Calculated properties

crystal, system, functional, remark, cross section at the 1st of 3 maxima in the O K-edge NEXAFS spectrum [Mb], oxygen K-edge photoabsorption cross section at peak 2 of 3 [Mb], peak absorption cross section σ_peak at the oxygen K edge (3rd peak out of 3) [Mb]
amorphous InGaZnO4 of low density (5.53 g/cm³), "O atom (neighbours Ga at 1.79 Å (which has 4 O), Zn at 2.02 Å (4 O), In at 2.10 Å (6 O)), defect-free, quenched sample 8, 1 eV broadening, energy scale calibrated to ZnO's measured peak", r2SCAN with half a core hole, not checked against measurements; a learned potential made the glass, 1.01, 0.99, 0.46